{"compound": "cubic Rh₃ZrB", "space_group": "Pm3̄m, No. 221", "system": "(111) face", "method": "DFT (r2SCAN)", "surface energy [J/m2]": 2.19}
{"compound": "tetragonal Ga₂Cu₂Mn₄N", "space_group": "P4/mmm, No. 123", "method": "DFT (r2SCAN)", "volume [Å³/atom]": 12.8}
{"compound": "trigonal TaHfN", "space_group": "P3m1, No. 156", "method": "DFT (r2SCAN)", "magnetic moment [μB/atom]": 0.00}
{"compound": "rhombohedral WSe₇F₄₈", "space_group": "R3̄, No. 148", "system": "(011̄2) face", "method": "r2SCAN+rVV10", "surface energy [J/m2]": 0.11}
{"compound": "rhombohedral MoMg₃O₆", "space_group": "R3, No. 146", "method": "DFT (r2SCAN)", "calculated band gap [eV]": 2.81}
{"compound": "rhombohedral K₂Si", "space_group": "R3̄m, No. 166", "system": "(202̄5) face", "method": "r2SCAN+rVV10", "surface energy [J/m2]": 0.32}
{"compound": "Mg2CdZnS4", "space_group": "Pmn21", "method": "r2SCAN+rVV10", "magnetic moment [μB/atom]": 0.00}
{"compound": "tetragonal W₂Ta₃", "space_group": "I4/mmm, No. 139", "system": "(110) face", "method": "DFT (r2SCAN)", "surface energy [J/m2]": 2.93}
{"compound": "orthorhombic AlIn₂N₃", "space_group": "Cmc2₁, No. 36", "method": "DD-r2SCANH with spin-orbit coupling", "excess of the least direct gap over the band gap by DD-r2SCANH [eV]": 0.00}
{"compound": "211 MAX phase AlTa₂C", "system": "(0001) face", "method": "DFT (r2SCAN)", "adsorption energy of whole H2O in r2SCAN [eV]": -0.86}
{"compound": "LuAlO3", "space_group": "Pnma", "method": "hybrid DFT (HSE06)", "complexity factor of the electrons in HSE06": 1, "electron mass in HSE06, in the lightest direction [mₑ]": 0.41, "electron mass in HSE06, in the heaviest direction [mₑ]": 0.45, "least vertical distance from the electrons' band to the next, near its edge, in HSE06 [eV]": 0.46, "assured complexity factor of the electrons in HSE06": 1, "assured density-of-states mass of the electrons in HSE06 [mₑ]": 0.42}
{"compound": "Ca3Ag2Al7", "space_group": "R-3m", "method": "DFT (r2SCAN)", "magnetic moment [μB/atom]": 0.00}
{"compound": "cubic GaAuBa", "space_group": "P2₁3, No. 198", "method": "r2SCAN+rVV10", "volume [Å³/atom]": 27.7}
{"compound": "Y2Mo3O12", "space_group": "Pba2", "system": "Sn on Mo's site", "method": "r2SCAN, against HSE06's band edges", "defect's donor level, below the conduction-band bottom [eV]": 2.91, "defect's acceptor level, above the valence-band top [eV]": 2.12}
{"compound": "orthorhombic TaCu₃Te₂S₂", "space_group": "Cmm2, No. 35", "system": "(201) face", "method": "DFT (r2SCAN)", "remark": "may be polar", "surface energy [J/m2]": 0.61}
{"compound": "triclinic MoIn₃₂Hg₇Se₂₄", "space_group": "P1, No. 1", "system": "(001) face", "method": "r2SCAN+rVV10", "remark": "perhaps lowered by a distortion", "surface energy [J/m2]": 0.41}
{"compound": "triclinic C₃H₃O₃N₇", "space_group": "P1̄, No. 2", "system": "(001) face", "method": "r2SCAN+rVV10", "surface energy [J/m2]": 0.13}
{"compound": "orthorhombic In₂Ca₃O₆", "space_group": "Pmc2₁, No. 26", "method": "DFT (r2SCAN)", "volume [Å³/atom]": 13.3}
{"compound": "orthorhombic SnTiSe₃", "space_group": "Pnma, No. 62", "system": "(001) face", "method": "r2SCAN+rVV10", "ionization potential [eV]": 5.03}
{"compound": "orthorhombic VAl₂O₅", "space_group": "Cmcm, No. 63", "system": "bands: r2scan, kelvin: 600", "method": "r2SCAN+DMFT on the frontier bands at 600 K", "instantaneous local moment along one axis by DMFT on the frontier bands [μB]": 1}
{"compound": "CaMgCu4", "space_group": "F-43m", "method": "DFT (r2SCAN)", "volume [Å³/atom]": 15.5}
{"compound": "orthorhombic Mg₄Sr₃Ge₄", "space_group": "Immm, No. 71", "system": "(011) face", "method": "DFT (r2SCAN)", "work function [eV]": 2.94}
{"compound": "orthorhombic CuGeON", "space_group": "Pmc2₁, No. 26", "system": "(110) face", "method": "r2SCAN+rVV10", "surface energy [J/m2]": 1.59}
{"compound": "LiGe3SbTe5", "space_group": "R3m", "system": "(11-20) surface", "method": "r2SCAN+rVV10", "remark": "a learned potential puts a cut that couldn't be used 0.14 J/m² lower", "semilocal electron affinity [eV]": 4.09, "semilocal ionisation energy [eV]": 4.90}